DFT results

1. aluminium oxychloride (Pmmn): DFT (r2SCAN) crystallographic density Dx 2.84 g/cc, formation energy with respect to competing phases -1 meV atom⁻¹, cohesive energy of the solid 5.20 eV/atom [measured: density 2.6 g/cm³ (powder, X-ray density, X-ray diffraction)]
2. Cl12 Cs4 Nb1 Sb1 (P4/mmm): r²SCAN+rVV10 volume per atom 30.5 Å³/atom
3. As1 Rh4 Te7 (R3): optB86b-vdW volume per atom 22.1 Å³/atom
4. B4 Co2 Fe1 Ni1 (Pmm2): DFT (r2SCAN) volume per atom 7.8 Å³/atom